rock-salt TaC (Fm-3m)
functional: DFT (PBE)
net moment: 0.0 μB/atom